First-principles data

1. P63mc BeO(10-10) on Fd-3m Ge(111), fit 2: r2SCAN+rVV10 with HSE06 band edges barrier height for holes going from the film to the substrate -4.54 eV, barrier height for electrons going from the substrate to the film 4.39 eV
2. R3̄m TlErS₂(0001) with a P6₃/mmc MoTe₂(0001) overlayer: r2SCAN+rVV10 with HSE06 band edges (remark: 4f levels left out) barrier height for holes going from the film to the substrate -0.807 eV, barrier height for electrons going from the substrate to the film -1.41 eV
3. P2₁2₁2₁ BeO₂H₂(001) with a F4̄3m BAs(110) overlayer: r2SCAN+rVV10 with HSE06 band edges barrier height for holes going from the film to the substrate 4.89 eV, barrier height for electrons going from the substrate to the film -0.960 eV
4. Pna2₁ CdP₂(100) with a Fm3̄m KF(100) overlayer, lattice match 2: r2SCAN+rVV10 with HSE06 band edges barrier height for holes going from the film to the substrate -4.48 eV, barrier height for electrons going from the substrate to the film 1.81 eV
5. R-3m RbHoS2(10-14) on I4/mcm SrS2(112): r2SCAN+rVV10 with HSE06 band edges (remark: 4f levels left out) barrier height for holes going from the film to the substrate -1.00 eV, barrier height for electrons going from the substrate to the film -0.225 eV
6. P2₁/m ZrS₃(001) with a P6₃/mmc LiNbO₂(0001) overlayer: r2SCAN+rVV10 with HSE06 band edges barrier height for holes going from the film to the substrate 1.54 eV, barrier height for electrons going from the substrate to the film 1.93 eV
7. F4̄3m GaAs(110) with a P2₁3 RuSi(110) overlayer: r2SCAN+rVV10 with HSE06 band edges barrier height for holes going from the film to the substrate 0.590 eV, barrier height for electrons going from the substrate to the film -0.0193 eV
8. Pmc21 ScAlN2(100) [wurtzite (11-20)] on F-43m CdTe(110): r2SCAN+rVV10 with HSE06 band edges barrier height for holes going from the film to the substrate -0.256 eV, barrier height for electrons going from the substrate to the film 2.66 eV
9. P4₂/mnm GeO₂(110) with a P4₂/mnm TiO₂(100) overlayer, lattice match 4: r2SCAN+rVV10 with HSE06 band edges barrier height for holes going from the film to the substrate 1.71 eV, barrier height for electrons going from the substrate to the film 1.33 eV
10. P4/nmm LaOF(001) with a Fm3̄m CaS(100) overlayer: r2SCAN+rVV10 with HSE06 band edges barrier height for holes going from the film to the substrate 0.986 eV, barrier height for electrons going from the substrate to the film -2.01 eV
11. I4̄2d CuGaSe₂(110) with a Pnma CaSnO₃(100) overlayer: r2SCAN+rVV10 with HSE06 band edges barrier height for holes going from the film to the substrate -3.18 eV, barrier height for electrons going from the substrate to the film -0.340 eV
12. Fd3̄m CoCr₂O₄(100) with a Fd3̄m MgAl₂O₄(100) overlayer: r2SCAN+rVV10 with HSE06 band edges barrier height for holes going from the film to the substrate -1.84 eV, barrier height for electrons going from the substrate to the film 1.57 eV
13. Fddd Ag₂SO₄(011) with a Fm3̄m NaCl(100) overlayer: r2SCAN+rVV10 with HSE06 band edges barrier height for holes going from the film to the substrate -1.26 eV, barrier height for electrons going from the substrate to the film 2.26 eV
14. P6₃mc BeO(112̄0) with a P4₂/mnm ZnF₂(100) overlayer: r2SCAN+rVV10 with HSE06 band edges barrier height for holes going from the film to the substrate -1.72 eV, barrier height for electrons going from the substrate to the film -5.16 eV
15. R3̄ SbI₃(0001) with a P6̄m2 GaSe(0001) overlayer: r2SCAN+rVV10 with HSE06 band edges barrier height for holes going from the film to the substrate 0.803 eV, barrier height for electrons going from the substrate to the film 0.394 eV
16. P4₂/mnm MgH₂(110) with a P3̄m1 MgCl₂(0001) overlayer: r2SCAN+rVV10 with HSE06 band edges barrier height for holes going from the film to the substrate -1.90 eV, barrier height for electrons going from the substrate to the film 0.223 eV
17. P4/nmm LaOF(100) with a Fm3̄m NaCl(100) overlayer, lattice match 2: r2SCAN+rVV10 with HSE06 band edges barrier height for holes going from the film to the substrate -0.563 eV, barrier height for electrons going from the substrate to the film -0.271 eV
18. I4/mmm Sm₂O₂Te(103) with a Pm3̄m CsCl(110) overlayer: r2SCAN+rVV10 with HSE06 band edges (remark: 4f levels left out) barrier height for holes going from the film to the substrate -3.32 eV, barrier height for electrons going from the substrate to the film 1.24 eV
19. Cmcm TlI(010) with a Pbcm CaNb₂O₄(011) overlayer: r2SCAN+rVV10 with HSE06 band edges barrier height for holes going from the film to the substrate 1.16 eV, barrier height for electrons going from the substrate to the film 1.01 eV
20. I4̄2d CuGaS₂(110) with a Fm3̄m MgS(100) overlayer: r2SCAN+rVV10 with HSE06 band edges barrier height for holes going from the film to the substrate -1.32 eV, barrier height for electrons going from the substrate to the film 0.335 eV
21. Fm3̄m PbTe(100) with a Fm3̄m MgO(100) overlayer: r2SCAN+rVV10 with HSE06 band edges barrier height for holes going from the film to the substrate -1.92 eV, barrier height for electrons going from the substrate to the film 4.38 eV
22. P4₃2₁2 ZnP₂(001) with a Fm3̄m RbBr(100) overlayer, lattice match 2: r2SCAN+rVV10 with HSE06 band edges barrier height for holes going from the film to the substrate -2.59 eV, barrier height for electrons going from the substrate to the film 0.642 eV
23. P2₁/c As₂Se₃(010) with a Fm3̄m BaF₂(110) overlayer: r2SCAN+rVV10 with HSE06 band edges barrier height for holes going from the film to the substrate -3.23 eV, barrier height for electrons going from the substrate to the film 3.64 eV
24. F4̄3m SiC(110) with an Ama2 Sr₂GeSe₄(100) overlayer: r2SCAN+rVV10 with HSE06 band edges barrier height for holes going from the film to the substrate -0.119 eV, barrier height for electrons going from the substrate to the film 0.290 eV
25. Pm3̄m ScF₃(110) with a Fm3̄m SrF₂(110) overlayer: r2SCAN+rVV10 with HSE06 band edges barrier height for holes going from the film to the substrate -0.603 eV, barrier height for electrons going from the substrate to the film -0.325 eV
26. Cmce Ta₃I₇(001) with a Fm3̄m MgS(100) overlayer: r2SCAN+rVV10 with HSE06 band edges barrier height for holes going from the film to the substrate -0.0552 eV, barrier height for electrons going from the substrate to the film 2.54 eV
27. Fm-3m MgO(100) on R-3m RbNdS2(0001): r2SCAN+rVV10 with HSE06 band edges (remark: 4f levels left out) barrier height for holes going from the film to the substrate -3.79 eV, barrier height for electrons going from the substrate to the film -0.172 eV
28. C2/c Nb₂O₅(100) with a P3₁21 GeO₂(101̄0) overlayer: r2SCAN+rVV10 with HSE06 band edges barrier height for holes going from the film to the substrate -1.18 eV, barrier height for electrons going from the substrate to the film 0.146 eV
29. Fm3̄m NaCl(100) with a Fm3̄m BaO(100) overlayer: r2SCAN+rVV10 with HSE06 band edges barrier height for holes going from the film to the substrate 2.09 eV, barrier height for electrons going from the substrate to the film -1.37 eV
30. F-43m ZnSe(111)A on R-3m Bi2Se3(0001): r2SCAN+rVV10 with HSE06 band edges barrier height for holes going from the film to the substrate 0.672 eV, barrier height for electrons going from the substrate to the film 2.79 eV
31. P2₁/m ZrSe₃(101) with a P2₁/c HfO₂(111̄) overlayer: r2SCAN+rVV10 with HSE06 band edges barrier height for holes going from the film to the substrate -2.73 eV, barrier height for electrons going from the substrate to the film 1.99 eV
32. P1̄ HfZrO₄(101) [baddeleyite (-101)] with a Fm3̄m CaO(100) overlayer: r2SCAN+rVV10 with HSE06 band edges barrier height for holes going from the film to the substrate 0.314 eV, barrier height for electrons going from the substrate to the film 0.258 eV